Al$_{2}$MoW in P4mm, (110) surface plane, 4.6 Å thick | r2SCAN meta-GGA | average nearest-neighbor distance: 2.568 Å | distance between the top and bottom atomic planes of the slab: 2.561 Å | minimum distance between any two atoms: 2.441 Å
ReWTaS$_{6}$ in Cm, 2D sheet, number of layers: 1 | r2SCAN+D3(BJ) | average nearest-neighbor distance: 2.400 Å | vertical distance between the top and bottom atoms: 3.176 Å | cell parameter a: 3.194 Å | b: 16.56 Å
LaCu2SnSb, (110) film, about 9 Å thick ({100} on the underlying tetragonal axes), with Ag for the outermost Cu | DFT (PBEsol) | average nearest-neighbor distance: 2.685 Å | vertical distance between the top and bottom atoms: 7.399 Å | nearest-neighbour distance from a substitution site to the rest of the slab: 2.748 Å
GaTi$_{2}$ in Cmcm, (001) surface plane, 4.5 Å thick | r2SCAN meta-GGA | average nearest-neighbor distance: 2.687 Å | distance between the top and bottom atomic planes of the slab: 2.305 Å | minimum distance between any two atoms: 2.655 Å
In$_{2}$CuLa in Cmcm, (001) surface plane, 10.9 Å thick | r2SCAN meta-GGA | average nearest-neighbor distance: 2.839 Å | distance between the top and bottom atomic planes of the slab: 10.13 Å | minimum distance between any two atoms: 2.676 Å
BiCuSF$_{2}$ in Cmcm, (110) surface plane, 3.7 Å thick | HSE06 hybrid DFT | average nearest-neighbor distance: 2.165 Å | distance between the top and bottom atomic planes of the slab: 2.110 Å | minimum distance between any two atoms: 2.160 Å
CoLaN$_{3}$ in C2/m, (010) surface plane, 4.0 Å thick | r2SCAN meta-GGA | average nearest-neighbor distance: 1.627 Å | distance between the top and bottom atomic planes of the slab: 2.608 Å | minimum distance between any two atoms: 1.182 Å
ZrTa2Fe3 in P4/mmm, (101) surface, 11.6 Å film | r2SCAN meta-GGA | average nearest-neighbor distance: 2.596 Å | distance between the top and bottom atomic planes of the slab: 10.69 Å | minimum distance between any two atoms: 2.477 Å
InZn$_{2}$Mg$_{3}$, film, in (110) orientation,, film thickness ~9 Å, plane indexed on the ordered lattice, Ca replacing the outermost Mg atoms | DFT (PBEsol) | average nearest-neighbor distance: 2.826 Å | vertical distance between the top and bottom atoms: 8.686 Å | nearest-neighbour distance from a substitution site to the rest of the slab: 3.002 Å
AgZr$_{2}$Hf in P4/mmm, (110) surface plane, 8.9 Å thick | r2SCAN meta-GGA | average nearest-neighbor distance: 2.968 Å | distance between the top and bottom atomic planes of the slab: 6.692 Å | minimum distance between any two atoms: 2.925 Å
Cu$_{2}$NiSc$_{3}$ in Cmmm, (010) surface plane, 13.4 Å thick | r2SCAN meta-GGA | average nearest-neighbor distance: 2.655 Å | distance between the top and bottom atomic planes of the slab: 11.27 Å | minimum distance between any two atoms: 2.600 Å
WSi in P4/nmm, (100) surface plane, 11.0 Å thick | r2SCAN meta-GGA | average nearest-neighbor distance: 2.548 Å | distance between the top and bottom atomic planes of the slab: 9.551 Å | minimum distance between any two atoms: 2.490 Å